ωB97M-V/SMD//B3LYP-D4 run on the aqueous cleavage of the Ge-O bond of Ge(OH)-OGeOH (a cluster model of GeO) by F⁻, 3 further explicit waters, etchant at 1 mol/L, associative path (remark: this method missed its lab check; counts from a minimum that may not be reached) finished: largest free energy barrier at 25 °C measured from the reactants or any preceding on- or off-pathway minimum = 62.7 kJ/mol, log10 of the reaction rate per bond in 1/s from the Eyring equation at 25 °C with 1 M etchant = 1.8, decimal logarithm of the second-order Eyring rate coefficient per bond in dm³ mol⁻¹ s⁻¹ at 25 °C and infinite dilution = 5.6
LC-ωPBE-D3(BJ)/SMD//B3LYP-D4 run on In–P bond cleavage in In(OH)₂(H₂O)-PH₂ (a cluster model of InP) by HF in aqueous solution, +1 explicit H₂O, etchant 1 mol/L, metal coordinates the incoming group first (remark: this method missed its lab check; the metal has fewer neighbors than in many solids, so may react far more easily than its film; the metal may hold too few waters; ωB97M-V's barriers on metals are below measured ones) finished: largest free energy barrier at 25 °C measured from the reactants or any preceding on- or off-pathway minimum = 78.3 kJ/mol, log10 of the reaction rate per bond in 1/s from the Eyring equation at 25 °C with 1 M etchant = -0.9
LC-ωPBE-D3(BJ)/SMD//B3LYP-D4 run on Si–C bond cleavage in the SiC or SiCO cluster model Si(OH)₂F-CH₂SiH₃ by NH₂O⁻ in aqueous solution, explicit solvation by 3 further H2O, 1 mol dm⁻³ etchant, by an associative mechanism (remark: this method missed its lab check; B3LYP-D4 and ωB97M-V disagree, so the saddle may be misplaced) finished: overall free-energy barrier ΔG‡ (25 °C, largest climb from the reactants or any earlier minimum) = 143.7 kJ/mol, log10 of the reaction rate per bond in 1/s from the Eyring equation at 25 °C with 1 M etchant = -12.4
ωB97M-V/SMD//B3LYP-D4 run on the aqueous oxidation of the Si-Si bond of SiF3-SiH(SiH3)2 (a cluster model of silicon) by HO2⁻, 3 further explicit waters, etchant at 1 mol/L, a second alternative to the lowest path found, multistep oxidation (remark: this method missed its lab check; rough, as a constrained structure stands in for a saddle) finished: overall free-energy barrier ΔG‡ (25 °C, largest climb from the reactants or any earlier minimum) = 63.9 kJ/mol
LC-ωPBE-D3(BJ)/SMD//B3LYP-D4 run on Si–Si bond cleavage in the SiGe cluster model SiF₃-Si(SiH₃)(GeH₃)₂ by F⁻ in aqueous solution, microsolvated by 3 extra waters, 1 mol/L etchant, associative route, not the most favorable path found (remark: this method missed its lab check; rough, as a constrained structure stands in for a saddle) finished: overall free-energy barrier ΔG‡ (25 °C, largest climb from the reactants or any earlier minimum) = 70.6 kJ/mol
DLPNO-CCSD(T)/CBS//B3LYP-D4 plus ωB97M-V/SMD solvation run on F⁻-induced Si–O bond scission in the SiO₂ model cluster Si(OSiH₃)F₂-OSiH₃ in water, microsolvated by 2 extra waters, 1 mol/L etchant, associative route, not the most favorable path found (remark: this method missed its lab check; rough, as a constrained structure stands in for a saddle) finished: overall free-energy barrier ΔG‡ (25 °C, largest climb from the reactants or any earlier minimum) = 76.9 kJ/mol
LC-ωPBE-D3(BJ)/SMD//B3LYP-D4 run on the aqueous cleavage of the Ge-O bond of Ge(OH)3-OH by water, 3 further explicit waters, in pure water, associative path (remark: this method missed its lab check) finished: overall free-energy barrier ΔG‡ (25 °C, largest climb from the reactants or any earlier minimum) = 63.9 kJ/mol, decadic logarithm of the Eyring–Polanyi rate per bond in s⁻¹ at 25 °C in neat water = 1.6
LC-ωPBE-D3(BJ)/SMD//B3LYP-D4 run on the aqueous cleavage of the Si-Ge bond of SiH2(GeH3)-GeH3 (a cluster model of SiGe) by F⁻ with NH4⁺, 3 further explicit waters, etchant at 1 mol/L, its parts already together, an alternative to the lowest path found, associative path (remark: this method missed its lab check; rough, as a constrained structure stands in for a saddle; ωB97M-V's barriers for Ge and SiGe are far above those from measured etch rates) finished: overall free-energy barrier ΔG‡ (25 °C, largest climb from the reactants or any earlier minimum) = 113.8 kJ/mol
r2SCAN-D4/SMD//B3LYP-D4 run on Si-Si bond cleavage in SiH(OSiH₃)₂-SiH₃ (a cluster model of the native oxide on silicon) by NH₂O⁻ in aqueous solution, explicit solvation by 3 further H2O, 1 mol dm⁻³ etchant, by an associative mechanism (remark: this method missed its lab check) finished: overall free-energy barrier ΔG‡ (25 °C, largest climb from the reactants or any earlier minimum) = 30.9 kJ/mol, log10 of the reaction rate per bond in 1/s from the Eyring equation at 25 °C with 1 M etchant = 7.4
ωB97M-V/C-PCM//B3LYP-D4 run on scission by aqueous HF₂⁻ of the W–N bond in a WO₂(OH)-NHWO₂OH cluster modeling the oxidized surface of tungsten nitride, pathway other than the lowest located, new ligand first coordinates at the metal center, 3 additional waters treated explicitly, 1 molar etchant (remark: this method missed its lab check; the metal has fewer neighbors than in many solids, so may react far more easily than its film; the metal may hold too few waters; ωB97M-V's barriers on metals are below measured ones; forms with a further bridge, which can be much lower, were left out) finished: overall free-energy barrier ΔG‡ (25 °C, largest climb from the reactants or any earlier minimum) = 52.7 kJ/mol
PBE0-D3(BJ)/SMD//B3LYP-D4 run on splitting of SiH₂(OH)-GeH₃ (model cluster for SiGe) at its Si–Ge bond by the HF₂⁻ anion together with the NH₄⁺ cation in aqueous medium, associative route in 1 M pre-associated etchant with 3 extra explicit solvent waters (remark: this method missed its lab check; ωB97M-V's barriers for Ge and SiGe are far above those from measured etch rates) finished: overall free-energy barrier ΔG‡ (25 °C, largest climb from the reactants or any earlier minimum) = 52.9 kJ/mol, log10 of the Eyring rate constant per bond (s⁻¹) at 25 °C and 1 M preassociated etchant = 3.5
ωB97M-V/C-PCM//B3LYP-D4 run on hydrolytic cleavage of the tin–oxygen bond of the SnO₂ model compound Sn(OH)₃-OSn(OH)₃ by H₃O⁺ in aqueous acid, microsolvated by 3 additional H2O, c(etchant) = 1 mol/L, bond hydrolysis (remark: this method missed its lab check; the metal has fewer neighbors than in many solids, so may react far more easily than its film; the metal may hold too few waters; ωB97M-V's barriers on metals are below measured ones; forms with a further bridge, which can be much lower, were left out) finished: overall free-energy barrier ΔG‡ (25 °C, largest climb from the reactants or any earlier minimum) = 54.7 kJ/mol
PBE0-D3(BJ)/SMD//B3LYP-D4 run on aqueous-phase attack of the H₂F₃⁻ ion that cleaves the Si–N bond of Si(NHSiH₃)F₂-NHSiH₃ (a cluster representing silicon nitride), explicit solvation by 3 further H2O, 1 mol dm⁻³ etchant, by an associative mechanism (remark: this method missed its lab check; rough, as its top isn't a saddle; ωB97M-V's Si-N barriers are far below those from measured etch rates) finished: overall free-energy barrier ΔG‡ (25 °C, largest climb from the reactants or any earlier minimum) = 49.9 kJ/mol, log10 of the reaction rate per bond in 1/s from the Eyring equation at 25 °C with 1 M etchant = 4.1
LC-ωPBE-D3(BJ)/SMD//B3LYP-D4 run on Si–Si bond cleavage in SiH₂(OH)-SiH₃ (a cluster model of silicon) via acid hydrolysis with aqueous H₃O⁺, microsolvated by 3 extra waters, 1 mol/L etchant, associative route, not the most favorable path found (remark: this method missed its lab check; probably too high, as the hydronium must stay beside the bond) finished: overall free-energy barrier ΔG‡ (25 °C, largest climb from the reactants or any earlier minimum) = 172.5 kJ/mol
ωB97M-V/C-PCM//B3LYP-D4 run on the aqueous oxidation of the Si-Ge bond of Si(OH)2-Ge on an edge of a ten-atom cage cut from silicon and capped with H, as on a (100) face, with Si elsewhere (a cluster model of SiGe) by HO2⁻, 3 further explicit waters, etchant at 1 mol/L, multistep oxidation (remark: this method missed its lab check; ωB97M-V's barriers for Ge and SiGe are far above those from measured etch rates) finished: overall free-energy barrier ΔG‡ (25 °C, largest climb from the reactants or any earlier minimum) = 34.8 kJ/mol, log10 of the reaction rate per bond in 1/s from the Eyring equation at 25 °C with 1 M etchant = 6.7
ωB97M-V/C-PCM//B3LYP-D4 run on HF-induced cleavage of the Si-C bond of Si(OH)₃-C₆H₅ in water (cluster model of an as-deposited or plasma-treated low-k film), 3 additional explicit water molecules, 1 M etchant, direct pathway without adduct formation (remark: this method missed its lab check) finished: overall free-energy barrier ΔG‡ (25 °C, largest climb from the reactants or any earlier minimum) = 133.7 kJ/mol, log10 of the reaction rate per bond in 1/s from the Eyring equation at 25 °C with 1 M etchant = -10.6
ωB97M-V/SMD//B3LYP-D4 run on aqueous oxidation of the Ge-Ge bond of GeH3-GeH3 (a cluster model of germanium) by H2O2 with HCl, 3 extra waters included explicitly, relative to the preassociated etchant at 1 M, single-step oxidation path (remark: this method missed its lab check; probably too high, as this functional overestimates saddles with a long O-O bond; ωB97M-V's barriers for Ge and SiGe are far above those from measured etch rates) finished: overall free-energy barrier ΔG‡ (25 °C, largest climb from the reactants or any earlier minimum) = 152.8 kJ/mol, log10 of the Eyring rate constant per bond (s⁻¹) at 25 °C and 1 M preassociated etchant = -14.0
LC-ωPBE-D3(BJ)/SMD//B3LYP-D4 run on the aqueous cleavage of the Ge-Ge bond of Ge(GeH3)(OH)2-GeH3 (a cluster model of germanium) by OH⁻, 6 further explicit waters, etchant at 1 mol/L, associative path (remark: this method missed its lab check; ωB97M-V's barriers for Ge and SiGe are far above those from measured etch rates) finished: overall free-energy barrier ΔG‡ (25 °C, largest climb from the reactants or any earlier minimum) = 74.3 kJ/mol, log10 of the reaction rate per bond in 1/s from the Eyring equation at 25 °C with 1 M etchant = -0.2
ωB97M-V/C-PCM//B3LYP-D4 run on aqueous Si-Br scission on post-halogen-etch Si (Si(SiH₃)₃-Br cluster) with F⁻ as the attacking species, explicit solvation by 4 further H2O, 1 mol dm⁻³ etchant, by an associative mechanism (remark: this method missed its lab check; rough, as its top isn't a saddle) finished: overall free-energy barrier ΔG‡ (25 °C, largest climb from the reactants or any earlier minimum) = 32.9 kJ/mol, log10 of the reaction rate per bond in 1/s from the Eyring equation at 25 °C with 1 M etchant = 7.0
PBE0-D3(BJ)/SMD//B3LYP-D4 run on aqueous oxidation of a corner Si(OH)-Si linkage in an H-terminated 10-atom Si cluster that represents the (111) surface, by H₂O₂ in the presence of HCl, 3 further explicit H2O molecules, [etchant] 1 M, preassociated, alternative path, one-step oxidation pathway (remark: this method missed its lab check) finished: overall free-energy barrier ΔG‡ (25 °C, largest climb from the reactants or any earlier minimum) = 115.2 kJ/mol
ωB97M-V/C-PCM//B3LYP-D4 run on the aqueous cleavage of the Si-O bond of Si(OH)2F-OSiH3 (a cluster model of SiO2) by HF2⁻, 4 further explicit waters, etchant at 1 mol/L, associative path (remark: this method missed its lab check) finished: overall free-energy barrier ΔG‡ (25 °C, largest climb from the reactants or any earlier minimum) = 32.3 kJ/mol, log10 of the reaction rate per bond in 1/s from the Eyring equation at 25 °C with 1 M etchant = 7.1
PBE0-D3(BJ)/SMD//B3LYP-D4 run on aqueous cleavage of the Si-O bond of Si(OH)2-O in the ring Si(OH)2O(SiH2O)3 (a cluster model of SiO2) by OH⁻ with N(CH3)4⁺, associative route in 1 M pre-associated etchant with 3 extra explicit solvent waters (remark: this method missed its lab check) finished: overall free-energy barrier ΔG‡ (25 °C, largest climb from the reactants or any earlier minimum) = 58.2 kJ/mol, log10 of the Eyring rate constant per bond (s⁻¹) at 25 °C and 1 M preassociated etchant = 2.6
PBE0-D3(BJ)/SMD//B3LYP-D4 run on the aqueous cleavage of the Ge-O bond of Ge(OGeH3)2(OH)-OGeH3 (a cluster model of GeO2) by acid hydrolysis with H3O⁺, 3 further explicit waters, etchant at 1 mol/L, an alternative to the lowest path found, associative path (remark: this method missed its lab check; probably too high, as the hydronium must stay beside the bond) finished: overall free-energy barrier ΔG‡ (25 °C, largest climb from the reactants or any earlier minimum) = 49.6 kJ/mol
r2SCAN-D4/SMD//B3LYP-D4 run on aqueous wet-etch step in which water, with help from NH₃, breaks the Si-O bond of the low-k OSG model Si(CH₃)(OH)₂-OSi(OH)₃, explicit solvation by 3 further H2O, 1 mol dm⁻³ etchant, by an associative mechanism (remark: this method missed its lab check) finished: overall free-energy barrier ΔG‡ (25 °C, largest climb from the reactants or any earlier minimum) = 71.5 kJ/mol, log10 of the reaction rate per bond in 1/s from the Eyring equation at 25 °C with 1 M etchant = 0.3